DFT results

formula, symmetry, functional, remark, average DOS within approximately ±0.2 eV of the Fermi level [states/eV per atom], largest single-site spin moment (m_max) [μB], maximum on-site orbital magnetic moment (absolute value) [μB]
intermetallic VFeRhPt, Pmmm, PBEsol+SOC, doubtful, 0.579, 2.595, 0.058